Computed values

r²SCAN+rVV10 gives CuInSe2 in Pna21 a net magnetic moment of 0.0 μB per atom. r²SCANh gives CuMg$_{23}$Cd$_7$GaO$_{32}$ in P1 a net magnetic moment of 0.0 μB per atom.